Simulation summary

Rb2AsOF5(100) surface in I4mm, No. 107, 8.9 Å thick
functional: r2SCAN+D3(BJ)
valence band maximum below the vacuum level: 6.52 eV

Ti2SnPtSe8 in C2/m, No. 12, 2D sheet, 2-layer stack
functional: EV93
valence band maximum below the vacuum level: 5.13 eV

SrAuAs in I41md, (110) surface, 4.6 Å film
functional: HLE17
valence band maximum below the vacuum level: 4.18 eV

CuAsSe2(100) surface in Pna2_1, No. 33, 11.4 Å thick
functional: r2SCAN+D3(BJ)
valence band maximum below the vacuum level: 4.89 eV

InAlTe3(010) surface in P2_1/c, No. 14, 12.2 Å thick
functional: PBEsol
valence band maximum below the vacuum level: 5.42 eV

Ba3In2Ge4(110) surface in C2/m, No. 12, 8.4 Å thick
functional: HSE06
valence band maximum below the vacuum level: 2.79 eV

Pt2Se3Te in Pm, No. 6, 2D sheet, 2-layer stack
functional: LDA
remark: doubtful
valence band maximum below the vacuum level: 4.62 eV

Ga4N2PAs(010) surface in Cm, No. 8, 8.8 Å thick
functional: HSE06
valence band maximum below the vacuum level: 5.23 eV

Mg2AgInSe4(010) surface in Cm, No. 8, 4.3 Å thick
functional: HISS
valence band maximum below the vacuum level: 6.67 eV

PbGeTeO6(11-20) surface in P312, No. 149, 5.1 Å thick
functional: HSE06
valence band maximum below the vacuum level: 7.73 eV

La2GeI2 in R-3m, No. 166, 2D sheet, number of layers: 1
functional: LDA
valence band maximum below the vacuum level: 5.10 eV

ZrTiO4(100) surface in P-42_1m, No. 113, 7.1 Å thick
functional: LDA
valence band maximum below the vacuum level: 7.80 eV

Hg3ZnSe4 in I-42m, (100) surface, 15.0 Å film
functional: r2SCAN
valence band maximum below the vacuum level: 6.19 eV

LaAuAsH(11-20) surface in P3m1, No. 156, 10.8 Å thick
functional: PBEsol
valence band maximum below the vacuum level: 4.09 eV

NaPSe3(100) surface in P-1, No. 2, 17.6 Å thick
functional: HSE06
valence band maximum below the vacuum level: 6.23 eV

CaAl2Te4(100) surface in P4/nbm, No. 125, 4.0 Å thick
functional: GAM
valence band maximum below the vacuum level: 5.24 eV

Ga3AlAs3Sb(11-20) surface in R3m, No. 160, 10.2 Å thick
functional: HSE06
valence band maximum below the vacuum level: 5.23 eV

HBiSe2O6 in Cmc2_1, No. 36, 2D sheet, 2-layer stack
functional: HLE16
remark: doubtful
valence band maximum below the vacuum level: 7.50 eV

Sn4TeS7, 2D sheet
functional: r2SCAN+D3(BJ)
remark: doubtful
valence band maximum below the vacuum level: 6.57 eV

Ca3VN3(001) surface in Cmcm, No. 63, 10.0 Å thick
functional: HSE06
valence band maximum below the vacuum level: 3.27 eV

KIrS2(11-20) surface in P-3m1, No. 164, 3.7 Å thick
functional: optB88-vdW
valence band maximum below the vacuum level: 3.23 eV

BaSiF6(11-20) surface in R-3m, No. 166, 7.2 Å thick
functional: HSE06
valence band maximum below the vacuum level: 10.41 eV

ilmenite-type ZnSnO3 in R-3, (0001) surface, 18.7 Å film
functional: HSE06@PBE
valence band maximum below the vacuum level: 8.19 eV

Zr2TiS4Se2 in Cm, sheet, 2 layers
functional: r2SCAN-L
valence band maximum below the vacuum level: 5.99 eV